Calculated properties

r2SCAN gives CaPtGe3 (I4mm) a net spin moment of 0.0 μB per atom. r2SCAN+U gives Cu2Cd3(AsO4)4 (P1, No. 1) a net spin moment of 0.0 μB per atom. r2SCAN predicts that Ca3Pt7Si4 (C2/m, No. 12) has a net spin moment of 0.0 μB per atom. r2SCAN+rVV10 predicts that Ca4In3Ge4 (C2/m, No. 12) has a net spin moment of 0.0 μB per atom.